Computed values

SnLaPb2NaSe5 (Cm, monoclinic); SCAN; volume 29 Å³ per atom
BiCa6SbN2 (Fm-3m, cubic); r2SCAN+rVV10; volume 23 Å³ per atom
holmium sulfide HoS2 (P-1, triclinic); DFT (r2SCAN); volume 23 Å³ per atom
Ti8C4Bi (C2/m, monoclinic); DFT (r2SCAN); volume 14 Å³ per atom